Simulation summary

When a neutral C vacancy (site 2 of 6) in HfSiC2 (P3m1) (36-atom cell) is calculated with DFT (PBE) (remark: doubtful: the moment doesn't fit the electron count, so bands are partly filled on this k-mesh), the total magnetization of the cell is 0.875 μ_B and the highest spin magnetic moment among all atomic sites is 0.056 μ_B.

When a neutral sulfur vacancy defect (VS) (6-fold site) in barium hafnium sulfide (I4/mcm) (supercell size: 30 atoms) is calculated with DFT (r2SCAN) (remark: doubtful: the moment doesn't fit the electron count, so bands are partly filled on this k-mesh), the total magnetization of the cell is 0.964 μ_B and the highest spin magnetic moment among all atomic sites is 0.108 μ_B.

We ran DFT (PBE) on indium replacing silicon (InSi) (site 2 of 4) in Si6CGe5 (Pmm2) (1/12 substitution) (remark: doubtful) and found that its total magnetization of the cell is 0.001 μ_B and its highest spin magnetic moment among all atomic sites is 0.000 μ_B.

When a neutral hydrogen interstitial (H_i) in lithium fluoride (I4/mmm) (biaxially strained by +0.5% in the (001) plane, cell of 32 atoms) is calculated with DFT-LDA, the total magnetization of the cell is 1 μ_B and the highest spin magnetic moment among all atomic sites is 0.377 μ_B.

When zinc replacing indium (ZnIn) in ScInSi2O7 (C2) (1/4 substitution) is calculated with DFT (PBE), the total magnetization of the cell is 1 μ_B and the highest spin magnetic moment among all atomic sites is 0.111 μ_B.

We ran DFT (PBE) on a neutral hydrogen interstitial (H_i) in rock-salt barium monotelluride (Fm-3m) (supercell size: 32 atoms) and found that its total magnetization of the cell is 1 μ_B and its highest spin magnetic moment among all atomic sites is 0.269 μ_B.

We ran r2SCAN+D3(BJ) on a neutral S-on-Mg antisite (site 3 of 3) in Mg6ZnS7 (R-3m) (42-atom cell) and found that its total magnetization of the cell is 2 μ_B and its highest spin magnetic moment among all atomic sites is 0.620 μ_B.

When phosphorus replacing selenium (PSe) in Sn2S3Se (Imm2) (1/4 substitution) is calculated with DFT-LDA (remark: doubtful), the total magnetization of the cell is 0.268 μ_B and the highest spin magnetic moment among all atomic sites is 0.044 μ_B.